formula	space group	system	theory	remark	result	measured
trigonal Cd₃Zn₃SeTe₅	P3m1, trigonal	under an applied pressure of 1.5 GPa	r²SCAN	-	length of lattice vector a 4.360 Å; lattice constant c 21.79 Å; ρ_calc 5.788 g/cm3; mean distance to the closest neighbouring atom 2.652 Å	-
trigonal NbWS₂Te₂	P3m1, trigonal	-	rVV10	-	volume 23.3 Å^3/atom	-
orthorhombic YCo₂SiAs	Fmm2, orthorhombic	-	r²SCAN	-	D(E) averaged from about 0.4 eV below to about 0.4 eV above EF 0.491 states/eV per atom; spin polarisation near the Fermi level 7.15 %; maximum atom-resolved spin moment 0.798 μB	-
triclinic CuC₂NH₂Br	P-1, triclinic	biaxial ε∥ = +2.4%, (010) plane	rVV10	-	lowest q = 0 optical phonon frequency ν_opt (minus sign if imaginary) 30.27 cm⁻¹	-
CdSnZn2Te4	I-4	-	GGA-PBEsol	-	lowest q = 0 optical phonon frequency ν_opt (minus sign if imaginary) 25.13 cm⁻¹; mean high-frequency relative permittivity 10.74; n∞ (orientational average) 3.277	-
ZnHfO3	R3c	-	GGA-PBEsol	-	formation enthalpy -2.65 eV/atom	-
monoclinic Sn₃GeS₂Se₆	Pm, monoclinic	-	rVV10	-	ΔE_mix vs. Pmn21 Sn₂SSe₃ and Pmn21 Ge₂SSe₃ 8.014 meV atom⁻¹	-
monoclinic CsKAgSb	P2₁/m, monoclinic	biaxial ε∥ = -3.6%, (001) plane	HSE	-	volume 37.8 Å^3/atom	-
triclinic Na₂TaNb₅O₁₆	P1, triclinic	-	r²SCAN	doubtful	harmonic mean of the directional hole effective masses 2.248 m_0	-
orthorhombic TiWB	Cmcm, orthorhombic	-	r²SCAN+SOC	-	D(E) averaged from about 0.2 eV below to about 0.2 eV above EF 0.469 states/eV per atom	-
rhombohedral Ti₃TaC₂	R-3m, rhombohedral	-	HSE	-	D(E) averaged from about 0.4 eV below to about 0.4 eV above EF 0.519 states/eV per atom	-
AlB2-type tantalum diboride	P6/mmm, hexagonal	-	HSEsol	-	lowest q = 0 optical phonon frequency ν_opt (minus sign if imaginary) 418.7 cm⁻¹	-
C	Fd-3m	-	rev-vdW-DF2	without LO-TO splitting	top zone-centre optical mode 1293 cm⁻¹	highest zone-centre phonon 1332 cm⁻¹ (diamond, single crystal, T2g, Raman)
tetragonal AgCuSc₂S₄	I-42m, tetragonal	-	SOGGA11	doubtful: it includes the strain energy of another functional's geometry	formation enthalpy -1.02 eV/atom	-
monoclinic ordered MgS₀.₆Se₀.₄	Cm, monoclinic	biaxial ε∥ = -1.2%, (001) plane	r²SCAN	-	length of lattice vector a 13.39 Å; b lattice parameter 4.035 Å; lattice constant c 10.03 Å; ρ_calc 2.619 g/cm3; mean distance to the closest neighbouring atom 2.467 Å; distance from magnesium to the closest atom in its first coordination shell 2.439 Å	-
monoclinic ZnSnSSe	P2/m, monoclinic	-	DFT-LDA	-	maximum zone-centre phonon frequency ω_max of the modelled cell 215.2 cm⁻¹	-
rhombohedral Sn₂AsPS₆	R3, rhombohedral	-	GGA-PBEsol	-	harmonic mean of the directional hole effective masses 0.740 m_0	-
trigonal AlB₂N₃	P3m1, trigonal	under an applied pressure of 2.5 GPa	r²SCAN	-	volume 7.3 Å^3/atom	-
trigonal ZnSnTeO₆	P312, trigonal	-	MACE-MPA-0 (machine-learned potential)	-	formation enthalpy -1.41 eV/atom	-
LaAgSb	P-6m2	-	PET-MAD-S 1.6 (machine-learned potential)	-	Voigt–Reuss–Hill shear modulus 26.60 GPa; Young's modulus E in the Hill approximation 71.12 GPa; isotropic Poisson ratio (VRH) 0.337; longitudinal sound speed in the polycrystalline material 3.794 km s⁻¹; vt (polycrystal) 1.882 km s⁻¹; Debye temperature derived from elastic moduli 209.2 K	-
trigonal BaZn₂N₂	P-3m1, trigonal	-	BEEF-vdW	-	calculated Eg^dir 0.656 eV	-
Ag3Sb	Pmmn	+0.75% biaxial strain in the (010) plane	HISS+SOC	-	calculated band gap 0.00 eV	unstrained Ag3Sb (phase not stated): band gap 0 eV (metallic, no gap)
SrSb3	C2/m	-	GGA-PBEsol	-	compression modulus 34 GPa	-
CaCd2Zn2Te5	R3m	+1.5% uniaxial strain along [0001], other dimensions held	r²SCAN	-	calculated Eg^dir 1.135 eV	-